formula	space group	system	method	remark	result
interstitial oxygen near the interface between amorphous HfO2 and the underlying amorphous SiO2	-	2.1 Å from interface 2 in the amorphous HfO2 layer, with 1 Hf and 1 Si nearest neighbors at charge 0 versus 2 Hf and 1 Si at charge -2	TASK	one site in one model; a metastable level in HSE06; its depth differs with its charge; the same calculation in HSE06 missed its lab check	trap energy ET − EV for the -1/-2 transition, with respect to the a-HfO2 valence band 0.81 eV
alpha-CaF2	-	Pt_Ca defect	DD-RSH-CAM	this charge state isn't settled	minimum Pt–F interatomic distance in charge state -3 2.27 Å; Pt off-site displacement, q = -3 1.14 Å; minimum Pt–Ca interatomic distance in charge state -4 2.77 Å; Pt off-site displacement, q = -4 1.30 Å
CoSi	No. 198	Br bound to the Co vacancy, Br neighboring 7 Si and 6 Co, vacancy creation included, reference states: Br2(g) for added Br, elemental cobalt for removed Co	PBEsol on rescaled r²SCAN geometries	not checked against measurements	dissolution energy neglecting zero-point vibrations 7.55 eV; dissolution energy with r2SCAN zero-point correction 7.57 eV
polar Pca2₁ phase of HfO2 with 6.25 cat.% Ba and 12.5 cat.% Ta	-	zero external stress, single Hf26Ta4Ba2O64 SQS cell, concerted ferroelectric switching by O migration across the cation layers via Pbcm	DFT (PBEsol)	the same calculation in r2SCAN+rVV10 missed its lab check; real films switch at far lower fields	forward intrinsic coercive field (maximum-slope estimate from the switching path) 15.0 MV/cm; backward intrinsic coercive field (maximum-slope estimate from the switching path) 16.6 MV/cm
Al(CH3)2Cp adsorbed on Al/Cu-terminated η2-CuAl(001) (axes b < c < a)	-	-	rev-vdW-DF2	-	shortest Al-Cu distance (adsorbate Al, surface Cu) 2.39 Å; d_min(Al_ads-Al_surf) 2.70 Å; shortest C-Al distance (adsorbate C, surface Al) 2.20 Å; r_max(Al–C), adsorbate-internal bonds 2.20 Å; longest intra-adsorbate C-C bond length 1.45 Å
Ru2Si	Pnma	free-standing 0.8 nm thick (010) film, 4 atomic layers, 300 K, current along [001]	PBEsol on rescaled r²SCAN geometries	not checked against measurements	ballistic electrical conductance per unit transverse length 3.13 G₀/nm; ballistic conductance per unit cross-sectional area 0.304 ×10¹⁵ S/m²; ballistic conductance per unit area relative to bulk 0.555; conductivity ratio σ/σ_bulk assuming equal, constant relaxation times 0.382
a 6-layer stack of BN in Ab Bc Ab Ca Ab Bc stacking	-	sites lettered from the bottom, anions in capitals	DFT-LDA	not checked against measurements	VBM relative to the vacuum level above -5.886 eV; conduction band minimum relative to the top vacuum level -1.847 eV
outward diffusion of N at the Nb(110) surface	-	1.6 N atoms/nm², from its most stable site 2.15 to 4.3 Å deep to that up to 2.15 Å deep	r²SCAN+rVV10 on rescaled rev-vdW-DF2 geometries	the same calculation in rev-vdW-DF2 missed its lab check	zero-point-exclusive overall barrier height 1.98 eV
free-standing (011) slab of polar orthorhombic (Pca21) ZrO2 with 8 cation layers	-	spontaneous polarization along c, 1 O²⁻ per 38 Å² cell added at the face P points toward and removed at the face P points away from	LDA on r²SCAN+rVV10 geometries	not checked against measurements; includes the effect of the field from its faces' net charge; the bare film is only metastable; it may have no barrier to the lower form; only metastable	energy of the modified slab minus that of the bare slab, per pair of charges added to the faces 0.197 eV
bare (110) face of Mo	-	one impact of a neutral 25 eV He atom, impact along the surface normal, target point offset 0.1 Å from the highest Mo, lateral distances 0.10 Å to top Mo and 1.47 Å to subsurface Mo (2.1 Å deep), substrate temperature 0 K	r²SCAN molecular dynamics	one trajectory, not a mean	max. He depth relative to the highest host atom (positive below, negative above) -0.94 Å; shortest distance reached between the projectile and any molybdenum atom 0.96 Å; peak recoil kinetic energy of any single Mo atom in the slab 3.53 eV
β-Ga2O3	-	Fe_Ga–Ca_Ga center, charge +1, spin 3/2, on the Ga site with 6 O at a mean 2.00 Å and the Ga site with 6 O at a mean 2.00 Å, about C1 symmetry, nucleus: O with 1 Fe at 1.83 Å and 2 Ga at 1.90 to 2.02 Å, 1.83 Å from the atom with the most spin	r²SCAN on HSE06 geometries	the ground state is unsure	¹⁷O quadrupolar coupling constant CQ -5.52 MHz; Voronoi spin population of the atom 0.092 electrons
a-InGaZnO (In:Ga:Zn = 1:4:1)	-	O atom (bonded to 1 In and 2 Ga; 3.35 Å from the defect) at an O vacancy holding one H (charge +1; as H on metal; the missing O was bonded to 3 Ga; nearest metals Ga at 1.7 Å, Ga at 1.9 Å, Ga at 2.4 Å, Ga at 3.6 Å and Ga at 3.8 Å)	HSE06 on r²SCAN geometries	such values missed their lab check; a learned potential made the glass	electric quadrupole coupling constant C_Q of the O-17 nucleus 4.51 MHz
c-CeO2(111) (fluorite, Fm-3m, free-standing slab, 5 cation layers)	-	surface oxygen replaced by chlorine (2 Cl per O), 1 O exchanged per side per 51 Å²	one-shot HSE06 on r²SCAN+rVV10 orbitals and geometries	not checked against measurements; one-shot gaps come out too wide in this compound; the k-mesh can miss a band edge	EA (bulk band edge, mean of both faces) 4.20 eV
α-cristobalite SiO2(101) with 4.9 single silanols per nm²	-	reaction Zn-O-H* + InMe3 → Zn-O-InMe2* + CH4 (next cycle's ligand exchange; following O-H* + ZnMe2 → O-ZnMe* + CH4 and then O-ZnMe* + H2O → O-Zn(OH)* + CH4; the grafted Zn is bonded to one O and one OH of the surface), 1.63 nm² cell	transition-state theory on HSE06-D3(BJ)//r²SCAN+rVV10 with a ωB97M-V cluster correction	r2SCAN+rVV10 missed its lab check on barriers; a lower path may exist	log10 of the number of barrier crossings per second per free site from the gas at 1 Torr and 100 °C 0.5; log10 of the number of barrier crossings per second per free site from the gas at 1 Torr and 200 °C 0.6; log10 of the number of barrier crossings per second per free site from the gas at 1 Torr and 300 °C 0.6; log10 of the number of barrier crossings per second per free site from the gas at 1 Torr and 400 °C 0.7
interstitial O in amorphous Ga-Zn oxide (Ga:Zn = 1:2)	-	at a site where it rests at charge 0 as a peroxide ion, with O bonded to Zn at 1.97 Å, Ga at 2.21 Å, Zn at 2.24 Å, and O bonded to Zn at 1.93 Å, Zn at 2.00 Å	HSE06 hybrid DFT	a learned potential made the glass; not checked against measurements, and a related check on crystals missed; the RPA puts such levels lower in energy; one site in one model; includes a lasting rearrangement of the glass	E_CBM - E(2-/0) 1.54 eV
tetragonal (P42/nmc) HfO2 with Si on 6.25% of the cation sites and Ce on 6.25% of the cation sites	-	stress-free, one quasi-random Hf28Si2Ce2O64 cell	r²SCAN+rVV10	the tetragonal cell is distorted, and is tetragonal only on average	average Bader charge of Si 3.31 e
an N vacancy near the interface of Si3N4 on GaN(1-100)	-	5.2 Å into the amorphous Si3N4 from interface 2, at a site bonded to 3 Si	HSE06 hybrid DFT	one site in one model; its rebonding leaves an atom further out short of a bond; this method missed its lab check	thermodynamic charge transition level ε(+3/+1) referenced to the GaN valence band maximum 2.53 eV; trap depth below the GaN conduction band edge, +3/+1 transition 0.68 eV; trap energy ET − EV for the +3/+1 transition, with respect to the a-Si3N4 valence band 1.61 eV; EC − Et (+3/+1, a-Si3N4) 2.83 eV
reaction Ru(PhEt)(chd)* → Ru(PhEt)* + chd* on Ru(10-11)	-	PhEt: ethylbenzene, chd: 1,3-cyclohexadiene	harmonic transition-state theory on r²SCAN+rVV10//rev-vdW-DF2	the same calculation in rev-vdW-DF2 missed its lab check on barriers; only an estimate, as no saddle converged	base-10 logarithm of the per-site reverse rate constant in s⁻¹ at 300 °C and unit coverages -32.6; log10 of the reactive sticking probability at 300 °C -0.3
o-HfO2	No. 29	Ta_Hf–Sr_Hf center, charge 0, spin 1/2, about C1 symmetry, nucleus: O with 3 Hf at 2.03 to 2.14 Å, 4.55 Å from the atom with the most spin	PBEsol on HSE06 geometries	this charge is never the stable one; the electron may be partly the host's own	¹⁷O hyperfine coupling (Axx + Ayy + Azz)/3 -2.11 MHz; ¹⁷O dipolar hyperfine coupling T (A∥ = a_iso + 2T) -5.25 MHz; ¹⁷O quadrupolar coupling constant CQ 1.22 MHz; Voronoi spin population of the atom 0.033 electrons
hydroxylated α-Al2O3(0001) surface with 15.3 bridging OH groups per nm²	-	band of the O-H stretch of hydrogen-bonded OH bonded to two Al (one mode per cell) at the reacting site before the step Ru(dmbd)(CO)3 → Ru(dmbd)(CO)2* + CO (dmbd = 2,3-dimethylbutadiene), cell area 1.4 nm²	DFT (PBEsol)	not checked against measurements; rough, from few k-points	in-plane IR intensity per cell (x + y) 700 km/mol
alpha-quartz GeO2	P3121	Al on Ge's site next to P on Ge's site, charge +1, spin 1/2, about C1 symmetry, nucleus: O with 1 Ge at 1.83 Å and 1 Al at 1.85 Å, with the most spin	HSE06 hybrid DFT	HSE06, which gave the structure, may spread the hole too far	¹⁷O hyperfine coupling (Axx + Ayy + Azz)/3 -48.1 MHz; ¹⁷O dipolar hyperfine coupling T (A∥ = a_iso + 2T) -121 MHz; ¹⁷O quadrupolar coupling constant CQ -12.2 MHz; EFG asymmetry parameter η 0.80; Voronoi spin population of the atom 0.806 electrons; PAW-sphere s spin population of the atom 0.012 electrons
β-Si3N4(0001) with 6.0 NH2 and 6.0 NH per nm²	-	surface N atom (bonded to 2 H and Si, and to Fe of the adsorbate; donating an H bond to N; level with the adsorbate-free surface's top heavy atom) beside the adsorbed product of the step Fe(CO)5 → Fe(CO)4* + CO, coverage 0.67 per nm²	r²SCAN on r²SCAN+rVV10 geometries	the product may have lower forms; less sure, as electrons probably drifted into a level that the hole pulls down	Bader charge on core-ionised N, counting the hole's positive charge -1.43 e
clean (2 × 1) Ge(001) surface	-	band of the Si-C stretch of CH3 bonded to Si (mixed with the wag of SiH2 bonded to C and Ge; one mode per cell) at the reacting site after the step SiH3CH3(g) → SiH2CH3* + H* (at the two atoms of one dimer (bare Ge and bare Ge)), cell area 2.6 nm²	rev-vdW-DF2	the product may have lower forms	vibrational frequency in the harmonic approximation 682 cm-1
SiO2 on strained Si0.75Ge0.25(001) lattice-matched in plane to Si	-	Si atom (bonded to 3 Si at 2.32 to 2.36 Å and 1 Ge at 2.39 Å; 3.8 Å from the defect's centre; 7.8 Å into the Si0.75Ge0.25 from the interface) at a Ge vacancy (charge -1; spin moment 1 μB; 7.7 Å into the Si0.75Ge0.25 from the interface) in a stack	HSE06 ΔSCF	atoms' shifts narrowly missed their lab check; one small model of the interface; the alloy is an ordered stand-in; the mean of any spin-split line; the frozen core made Si's shifts 12% too large in test molecules	Si 2p core-level shift relative to the same atom in the defect-free structure -0.55 eV